Crystal & Symmetry & Functional & Formation energy [eV per atom] \\
\hline
HfNbC2 & P4/mmm & PET-OMat-S (machine-learned potential) & -0.78 \\